Computed values

Task: estimate the DFT (PBEsol) result for the band of the antisymmetric N-H stretch of hydrogen-bonded NH2 bonded to Si (one mode per cell) at the reacting site before the step N-MoCl4* + NH3 → N-MoCl3(NH2)* + HCl (earlier: MoCl5 binds at N-H and loses Cl as HCl; one surface proton had also moved) on (0001) surface of β-Si₃N₄ bearing 6.0 NH₂ and 6.0 NH per square nanometer (supercell cross-section 1.5 nm²) (remark: such values missed their lab check in r2SCAN+rVV10).
Answer: harmonic wavenumber 3401 cm-1

Q: What does DFT (r2SCAN) give for a native O interstitial paired with a Sn-for-Si substitution in alpha-quartz silicon(IV) oxide (charge 0, C1 symmetry, local vibrational mode: the only one, in a phonon gap) (remark: its lab check passed, but had no case like this)?
A: The harmonic wavenumber is 925 cm-1, the harmonic wavenumber (¹⁸O in place of ¹⁶O at the defect's O) is 914 cm-1 and the harmonic wavenumber (¹⁸O in place of ¹⁶O at an O 1.51 Å from the defect's O) is 898 cm-1.

Task: estimate the DFT (PBEsol) result for the band of the bend of GeH bonded to three Si (2 modes per cell) at the reacting site after the step Cl* + H* → HCl(g) (with one atom from each of two neighbouring top atoms that aren't dimerised (SiH-Cl and GeH-H); each site atom also has an outer H) on otherwise H-terminated Si(001)-2×1 (supercell cross-section 2.4 nm²) (remark: the product may have lower forms).
Answer: harmonic wavenumber (intensity-weighted mean) 542 cm-1

Q: What does RPBE at r2SCAN's lattice give for C on the Si site paired with C on the Si site in 4H-carborundum (4H polytype, charge +2, C1 symmetry, local vibrational mode: the 3rd highest of 4 found about its light atoms) (remark: the structure may be metastable in r2SCAN; the structure changed as it relaxed; further local modes may be missing; may lie within the host's longitudinal optical band)?
A: The harmonic wavenumber is 1000 cm-1.

Task: estimate the RPBE at r2SCAN's lattice result for the H interstitial paired with a Ca-for-Ga substitution in β-gallia (charge 0, at a 6-fold site of Ga, C1 symmetry, local vibrational mode: the highest of 3, mainly a stretch of O-H) (remark: rough, as the stretch pulls hard on its neighbours).
Answer: harmonic wavenumber (80-site cell, one k-point) 2699 cm-1

Q: What does r2SCAN+rVV10 give for the band of the rock of CH3 bonded to N (the 2nd highest in wavenumber of 3 such; one mode per cell) at the reacting site before the step NMe2* + H* → HNMe2 (earlier: HNMe2 dissociates at a bond to H) on pristine Ru(0001) (supercell cross-section 1.0 nm²) (remark: such values missed their lab check in r2SCAN+rVV10)?
A: The harmonic wavenumber is 1114 cm-1 and the harmonic wavenumber with D in place of H is 914 cm-1.

Q: What does r2SCAN+rVV10 give for the band of the antisymmetric C-H stretch of CH3 bonded to Si (6 modes per cell) at the reacting site after the step SiMe3(NMe2) → SiMe3* + NMe2* on (1̄11)-oriented monoclinic HfO₂ with a bare surface (supercell cross-section 1.3 nm²) (remark: such values missed their lab check in r2SCAN+rVV10; the product may have lower forms)?
A: The harmonic wavenumber (intensity-weighted mean) is 3090 cm-1, the anharmonic wavenumber (Morse estimate) is 2962 cm-1 and the harmonic wavenumber with D in place of H is 2285 cm-1.

Q: What does r2SCAN+rVV10 give for the band of the N-H stretch of hydrogen-bonded NH bonded to three Al (one mode per cell) at the reacting site after the step N-H* + HfCl4 → N-HfCl3* + HCl on saturated AlN(101̄0) with one Al–NH₂ bond per topmost Al and one N–H bond per topmost N (supercell cross-section 0.9 nm²) (remark: noisy force constants; the product may have lower forms)?
A: The harmonic wavenumber is 3132 cm-1 and the harmonic wavenumber with D in place of H is 2289 cm-1.

Q: What does DFT (r2SCAN) give for C on O's site next to interstitial H in HfZrO4 [Pc] (polar orthorhombic phase, Hf and Zr in alternate (001) planes, charge +3, at a 3-fold site of O, C1 symmetry, local vibrational mode: the 4th highest of 5) (remark: its lab check passed, but had no case like this; the structure may be metastable in r2SCAN)?
A: The harmonic wavenumber is 957 cm-1, the harmonic wavenumber (¹³C in place of ¹²C at the defect's C) is 934 cm-1 and the harmonic wavenumber (¹⁸O in place of ¹⁶O at an O 1.44 Å from the defect's C) is 943 cm-1.

Q: What does HSE06 at r2SCAN's lattice give for a native O interstitial in corundum (aluminium oxide) (charge 0, C2 symmetry, local vibrational mode: the only one, mainly a stretch of O-O) (remark: its lab check passed, but had no case like this)?
A: The harmonic wavenumber is 1101 cm-1.